First-principles data

When Nb2Ru3Cd (P4/mmm) is calculated with r2SCAN, the density is 10.32 g/cm³, the energy above competing phases is -13 meV/atom, the cohesive energy is 5.73 eV/atom and the states at Fermi level is 0.23 per eV per atom.
When K2Mg6Pb3 (P-62m, No. 189) is calculated with r2SCAN, the density is 4.15 g/cm³, the energy above competing phases is 79 meV/atom, the cohesive energy is 1.99 eV/atom and the states at Fermi level is 0.39 per eV per atom.
We ran r2SCAN+rVV10 on ordered CdSnSb0.5As1.5 (C2, No. 5) and found that its density is 5.69 g/cm³, its energy above competing phases is 11 meV/atom, its cohesive energy is 2.83 eV/atom and its states at Fermi level is 0.00 per eV per atom.
We ran r2SCAN on ordered Mg0.4Cd0.6Se (Cmc2_1, No. 36) and found that its density is 4.66 g/cm³, its energy above competing phases is 2 meV/atom and its cohesive energy is 2.97 eV/atom.
When Sc3ZrO (P4/mmm, No. 123) is calculated with r2SCAN+rVV10, the density is 4.30 g/cm³, the energy above competing phases is 111 meV/atom, the cohesive energy is 5.49 eV/atom and the states at Fermi level is 1.04 per eV per atom.
When Fe3Co4Ga (P4/mmm, No. 123) is calculated with r2SCAN, the density is 8.56 g/cm³, the energy above competing phases is 0 meV/atom, the cohesive energy is 4.71 eV/atom and the states at Fermi level is 0.17 per eV per atom.
When Ti4AgIn (P4/mmm, No. 123) is calculated with r2SCAN, the density is 6.41 g/cm³, the energy above competing phases is 31 meV/atom, the cohesive energy is 4.11 eV/atom and the states at Fermi level is 0.67 per eV per atom.
When Sc2SeO6 (P2_12_12_1, No. 19) is calculated with r2SCAN, the density is 4.58 g/cm³, the energy above competing phases is 40 meV/atom and the cohesive energy is 5.50 eV/atom.
We ran r2SCAN on LaZn2Al2 (I4/mmm, No. 139) and found that its density is 5.46 g/cm³, its energy above competing phases is -35 meV/atom, its cohesive energy is 3.32 eV/atom and its states at Fermi level is 0.30 per eV per atom.
We ran r2SCAN on skutterudite SrRu4Sb12 and found that its density is 7.91 g/cm³, its energy above competing phases is -17 meV/atom, its cohesive energy is 3.73 eV/atom and its states at Fermi level is 0.44 per eV per atom.
When C11b FeAl2 (ISPIN = 1) is calculated with r2SCAN, the density is 4.88 g/cm³ and the cohesive energy is 4.20 eV/atom.
When Ba2Ti3O8 (P4bm, No. 100) is calculated with r2SCAN, the density is 4.21 g/cm³, the energy above competing phases is 88 meV/atom and the cohesive energy is 6.46 eV/atom. In the lab, Ba2Ti3O8 (phase not stated) shows a density of 5.91 g/cm³.
We ran r2SCAN+rVV10 on CdBeS2 (I-42d, No. 122) and found that its density is 4.09 g/cm³, its energy above competing phases is 28 meV/atom and its cohesive energy is 3.82 eV/atom.
We ran r2SCAN on BiAl2S4 (P4/nnc, No. 126) and found that its density is 3.75 g/cm³, its energy above competing phases is -41 meV/atom and its cohesive energy is 4.07 eV/atom.
We ran PBEsol on Zr5In4 (P6_3/mcm, No. 193) and found that its density is 7.80 g/cm³, its energy above competing phases is 33 meV/atom and its states at Fermi level is 1.02 per eV per atom.
When Ge3As2P (C2/m, No. 12) is calculated with r2SCAN+rVV10, the density is 4.83 g/cm³, the energy above competing phases is 1 meV/atom and the cohesive energy is 3.68 eV/atom.
We ran r2SCAN on RbMn2Te4 (P2/m, No. 10) and found that its density is 4.80 g/cm³, its energy above competing phases is 79 meV/atom, its cohesive energy is 2.94 eV/atom and its states at Fermi level is 0.61 per eV per atom.
We ran r2SCAN+rVV10 on KCdCl3 (Pnma, No. 62) (ISPIN = 1) and found that its density is 3.01 g/cm³ and its cohesive energy is 2.97 eV/atom. Experiment gives KCdCl3 (E24, Pnma) a density of 3.33 g/cm³.
When D03 Cu3Sb is calculated with r2SCAN, the density is 8.84 g/cm³, the energy above competing phases is 210 meV/atom, the cohesive energy is 3.35 eV/atom and the states at Fermi level is 0.26 per eV per atom.
We ran r2SCAN on Ba3Yb2O5Te (P4/mmm) and found that its density is 7.10 g/cm³, its energy above competing phases is 0 meV/atom and its cohesive energy is 5.42 eV/atom.
We ran r2SCAN+U on double perovskite Ca2FeWO6 and found that its density is 5.85 g/cm³ and its energy above competing phases is -13 meV/atom.
When Rb2Te2 (Pbam) is calculated with r2SCAN+rVV10, the density is 4.55 g/cm³, the energy above competing phases is -24 meV/atom and the cohesive energy is 2.68 eV/atom.
We ran vdW-DF-cx on InAsSe (Pnma, No. 62) and found that its density is 5.76 g/cm³ and its energy above competing phases is 45 meV/atom.
When LiGeSbSe3 (P3m1, No. 156) is calculated with r2SCAN+rVV10, the density is 5.32 g/cm³, the energy above competing phases is 47 meV/atom and the cohesive energy is 3.29 eV/atom.
We ran r2SCAN on Fe2TiO5 (Cmcm) and found that its density is 4.39 g/cm³, its energy above competing phases is 36 meV/atom and its cohesive energy is 5.78 eV/atom. Measurements on it find a density of 4.39 g/cm³ (pseudobrookite, calculated from unit cell, X-ray).
When InZr2S4 (P2/m, No. 10) is calculated with r2SCAN, the density is 3.92 g/cm³, the energy above competing phases is 21 meV/atom, the cohesive energy is 5.17 eV/atom and the states at Fermi level is 0.36 per eV per atom.
When Ba5Cr5O14 (P-3m1, No. 164) is calculated with r2SCAN, the density is 5.71 g/cm³, the energy above competing phases is -11 meV/atom and the cohesive energy is 5.52 eV/atom.
We ran r2SCAN+rVV10 on Rb2Pd3S4 (Fddd) and found that its density is 4.75 g/cm³, its energy above competing phases is -48 meV/atom and its cohesive energy is 3.89 eV/atom.
When ordered LaTe0.75S0.25 (Pm-3m, No. 221) is calculated with r2SCAN+rVV10, the density is 6.32 g/cm³, the energy above competing phases is 93 meV/atom, the cohesive energy is 5.34 eV/atom and the states at Fermi level is 0.68 per eV per atom.
We ran r2SCAN on garnet-type Ca3Ga2Ge3O12 and found that its density is 4.83 g/cm³, its energy above competing phases is -47 meV/atom and its cohesive energy is 5.35 eV/atom.
When Cu3PSe2S2 (Pmn21) is calculated with r2SCAN, the density is 4.94 g/cm³, the energy above competing phases is 19 meV/atom and the cohesive energy is 3.52 eV/atom.
When Cu2MgSiS4 (Pmn2_1, No. 31) is calculated with r2SCAN, the density is 3.44 g/cm³, the energy above competing phases is 1 meV/atom and the cohesive energy is 4.09 eV/atom. In experiments on it, the density is 3.392 g/cm³ (orthorhombic, from X-ray cell).